Computed values

Task: estimate the r2SCAN+rVV10 result for La₃Ga₂O₂Br in I4̄m2, tetragonal (remark: the magnetic order is undecided).
Answer: magnetic moment 0.04 μ_B/atom

Task: estimate the DFT-r2SCAN result for VCoSn4 in P4/nbm.
Answer: maximum local moment m_max 2.25 μ_B, net magnetization 0.36 T, absolute spin polarisation at the Fermi level 18 % and energetic preference for ferromagnetism over the lowest-lying alternative ordering 19 meV per magnetic atom

Task: estimate the DFT-r2SCAN result for RuAu₂Al₂ in I4/mmm, tetragonal.
Answer: calculated energy gap 0.00 eV

Q: What does r2SCAN+rVV10 give for the (112̄3) LaThC₂ surface in R3̄m, rhombohedral?
A: The work function is 2.54 eV.